Computed values

Formula, Space group, System, Method, Result
CaY3Al8, R3m, interstitial H, r2SCAN, binding energy of a single interstitial H atom -0.07 eV; lattice volume expansion due to a single hydrogen interstitial 2.5 Å^3; Δμ_tot of the cell upon incorporation of a single H atom 0.00 Bohr magnetons
ordered SnSe0.5S0.5, "Pmc2_1, orthorhombic", (001)-oriented surface, r2SCAN+rVV10, surface energy per unit area 0.3 J/m²